r2SCAN+rVV10 predicts that LiPd2CuH2 (Cmmm) has a magnetic moment per atom of 0.00 μB/atom.
r²SCAN predicts that K3Cu8S6 (C2/m) has a magnetic moment per atom of 0.00 μB/atom.